Computed values

| Compound | Symmetry | Case | Method | Result |
|---|---|---|---|---|
| Cs₂K₂CdAsP | No. 166 | R-3m order with 0% unlike pairs | HSE06 | D_calc 3.115 g cm⁻³; mean NN distance 3.097 Å; a-axis lattice constant 5.915 Å; lattice parameter c 59.36 Å |
| ZrCo₂SiGe | No. 107 | - | r2SCAN | D_calc 7.447 g cm⁻³; mean NN distance 2.381 Å; a-axis lattice constant 3.754 Å; lattice parameter c 29.41 Å; ⟨d⟩ from the Co site to its 4 NNs 2.256 Å |
| AgCu4NiAl2 | Pm | - | r2SCAN | D_calc 7.791 g cm⁻³; mean NN distance 2.541 Å; a-axis lattice constant 5.190 Å; unit-cell edge length b 4.234 Å; lattice parameter c 5.254 Å; angle β between the conventional lattice vectors a and c 118.8 degrees |
| NbWOs₆ | No. 164 | - | PBEsol | D_calc 20.27 g cm⁻³; mean NN distance 2.685 Å; a-axis lattice constant 5.518 Å; lattice parameter c 8.810 Å; ⟨d⟩ from the Os site to its 12 NNs 2.738 Å |
| V₃Al₂C₂N₃ | No. 160 | - | r2SCAN | D_calc 5.215 g cm⁻³; mean NN distance 2.034 Å; a-axis lattice constant 2.893 Å; lattice parameter c 35.95 Å; ⟨d⟩ from the Al site to its 6 NNs 2.046 Å |
| Nb₈Ga | No. 139 | - | r2SCAN | D_calc 8.473 g cm⁻³; mean NN distance 2.818 Å; a-axis lattice constant 9.712 Å; lattice parameter c 3.378 Å; ⟨d⟩ from the Ga site to its 8 NNs 2.813 Å |
| La₅ScAs₆ | No. 12 | - | r2SCAN | D_calc 5.824 g cm⁻³; mean NN distance 2.974 Å; a-axis lattice constant 7.462 Å; unit-cell edge length b 12.92 Å; lattice parameter c 7.460 Å; angle β between the conventional lattice vectors a and c 109.5 degrees |
| LaMn₂In₂B | No. 123 | - | r2SCAN | D_calc 6.981 g cm⁻³; mean NN distance 2.514 Å; a-axis lattice constant 4.338 Å; lattice parameter c 6.184 Å; ⟨d⟩ from the Mn site to its 2 NNs 2.169 Å |
| SrMnSeO6 | P312 | - | PBEsol | D_calc 4.683 g cm⁻³; mean NN distance 1.901 Å; a-axis lattice constant 4.913 Å; lattice parameter c 5.386 Å; ⟨d⟩ from the Se site to its 6 NNs 1.818 Å |
| GaBSi₄As₂ | No. 82 | - | r2SCAN | D_calc 3.798 g cm⁻³; mean NN distance 2.177 Å; a-axis lattice constant 5.309 Å; lattice parameter c 10.63 Å; ⟨d⟩ from the As site to its 4 NNs 2.421 Å |
| Hf2Rh2GaAl | P-6m2 | - | r2SCAN | D_calc 11.08 g cm⁻³; mean NN distance 2.667 Å; a-axis lattice constant 4.395 Å; lattice parameter c 5.910 Å; ⟨d⟩ from the Hf site to its 14 NNs 2.939 Å |
| V₂ZrCo₃ | No. 123 | - | PBEsol | D_calc 8.007 g cm⁻³; mean NN distance 2.467 Å; a-axis lattice constant 2.866 Å; lattice parameter c 9.337 Å; ⟨d⟩ from the V site to its 8 NNs 2.430 Å |
| Fr8ZrTiTe8 | Amm2 | - | HSE06 | D_calc 5.096 g cm⁻³; mean NN distance 3.246 Å; a-axis lattice constant 11.10 Å; unit-cell edge length b 11.13 Å; lattice parameter c 15.54 Å; ⟨d⟩ from the Ti site to its 4 NNs 2.614 Å |
| Cu₆InSn₂ | No. 12 | - | PBEsol | D_calc 8.467 g cm⁻³; mean NN distance 2.529 Å; a-axis lattice constant 8.310 Å; unit-cell edge length b 4.165 Å; lattice parameter c 8.917 Å; angle β between the conventional lattice vectors a and c 111.2 degrees |
| Ba₂Ca₂Hg₂AsPBi₂ | No. 8 | - | r2SCAN | D_calc 6.800 g cm⁻³; mean NN distance 2.979 Å; a-axis lattice constant 18.84 Å; unit-cell edge length b 4.546 Å; lattice parameter c 7.297 Å; angle β between the conventional lattice vectors a and c 90.27 degrees |
| IrCo5Ag2 | Amm2 | - | r2SCAN | D_calc 11.14 g cm⁻³; mean NN distance 2.509 Å; a-axis lattice constant 4.281 Å; unit-cell edge length b 5.415 Å; lattice parameter c 9.038 Å; ⟨d⟩ from the Ag site to its 12 NNs 2.677 Å |
| Sr₂PdPtAu₂Al₄ | No. 38 | - | r2SCAN | D_calc 7.818 g cm⁻³; mean NN distance 2.683 Å; a-axis lattice constant 6.038 Å; unit-cell edge length b 6.042 Å; lattice parameter c 11.39 Å; ⟨d⟩ from the Sr site to its 16 NNs 3.453 Å |
| MgCd₃SeTe₃ | No. 38 | - | HSE06 | D_calc 5.133 g cm⁻³; mean NN distance 2.732 Å; a-axis lattice constant 4.555 Å; unit-cell edge length b 9.099 Å; lattice parameter c 12.85 Å; ⟨d⟩ from the Cd site to its 4 NNs 2.794 Å |
| LiCaCl₃ | No. 36 | - | r2SCAN+D3(BJ) | D_calc 2.323 g cm⁻³; mean NN distance 2.449 Å; a-axis lattice constant 4.799 Å; unit-cell edge length b 14.45 Å; lattice parameter c 6.324 Å; ⟨d⟩ from the Ca site to its 4 NNs 2.765 Å |
| HfTi₂Ta₂N₅ | No. 166 | - | r2SCAN | D_calc 11.31 g cm⁻³; mean NN distance 2.173 Å; a-axis lattice constant 3.078 Å; lattice parameter c 37.89 Å; ⟨d⟩ from the Ta site to its 6 NNs 2.197 Å |
| ZnHfO₃ | No. 167 | - | HSE06 | D_calc 8.262 g cm⁻³; mean NN distance 1.959 Å; a-axis lattice constant 5.313 Å; lattice parameter c 14.40 Å; ⟨d⟩ from the Hf site to its 6 NNs 2.079 Å |
| GePSe | No. 12 | - | r2SCAN+D3(BJ) | D_calc 4.286 g cm⁻³; mean NN distance 2.318 Å; a-axis lattice constant 11.59 Å; unit-cell edge length b 3.708 Å; lattice parameter c 6.620 Å; angle β between the conventional lattice vectors a and c 95.90 degrees |
| SnHfBr₆ | No. 12 | - | HSE06+D3 | D_calc 4.702 g cm⁻³; mean NN distance 2.645 Å; a-axis lattice constant 6.972 Å; lattice parameter c 6.891 Å; angle β between the conventional lattice vectors a and c 106.9 degrees; ⟨d⟩ from the Hf site to its 6 NNs 2.603 Å |
| VMo₂TaTe₈ | No. 156 | - | r2SCAN+rVV10 | D_calc 7.573 g cm⁻³; mean NN distance 2.741 Å; a-axis lattice constant 3.601 Å; lattice parameter c 28.20 Å; ⟨d⟩ from the Te site to its 3 NNs 2.741 Å |
| PbHgS2 | P21/m | - | r2SCAN+rVV10 | D_calc 7.734 g cm⁻³; mean NN distance 2.582 Å; a-axis lattice constant 6.757 Å; unit-cell edge length b 4.057 Å; lattice parameter c 7.554 Å; angle β between the conventional lattice vectors a and c 101.9 degrees |
| MoMnCl₅ | No. 15 | - | r2SCAN | D_calc 2.909 g cm⁻³; mean NN distance 2.382 Å; a-axis lattice constant 9.523 Å; unit-cell edge length b 9.558 Å; lattice parameter c 9.495 Å; angle β between the conventional lattice vectors a and c 119.9 degrees |
| Al₆N₂P₃As | No. 8 | - | r2SCAN | D_calc 2.955 g cm⁻³; mean NN distance 2.101 Å; a-axis lattice constant 6.243 Å; unit-cell edge length b 10.84 Å; lattice parameter c 6.280 Å; angle β between the conventional lattice vectors a and c 109.0 degrees |
| Bi₄Te₃S₃ | No. 8 | - | rev-vdW-DF2 | D_calc 7.078 g cm⁻³; mean NN distance 2.806 Å; a-axis lattice constant 14.41 Å; unit-cell edge length b 4.192 Å; lattice parameter c 10.28 Å; angle β between the conventional lattice vectors a and c 96.68 degrees |
| VNi₂Si₃ | No. 122 | - | r2SCAN | D_calc 5.264 g cm⁻³; mean NN distance 2.333 Å; a-axis lattice constant 5.427 Å; lattice parameter c 10.82 Å |
| C₁₂H₈AgN₅Se₃ | No. 5 | - | r2SCAN+D3(BJ) | D_calc 2.532 g cm⁻³; mean NN distance 1.288 Å; a-axis lattice constant 24.97 Å; unit-cell edge length b 6.351 Å; lattice parameter c 4.696 Å; angle β between the conventional lattice vectors a and c 93.03 degrees |
| Co₃Fe | No. 59 | - | PBEsol | D_calc 9.120 g cm⁻³; mean NN distance 2.443 Å; a-axis lattice constant 4.033 Å; unit-cell edge length b 4.905 Å; lattice parameter c 4.283 Å; ⟨d⟩ from the Fe site to its 12 NNs 2.468 Å |
| AlCo₃ | No. 221 | +1.5% biaxial strain in the (001) plane | PBEsol | D_calc 7.703 g cm⁻³; mean NN distance 2.478 Å; minimum distance from Co to its nearest neighbors 2.478 Å; longest Co bond length in the first coordination shell 2.531 Å; (001) out-of-plane strain -2.790 % |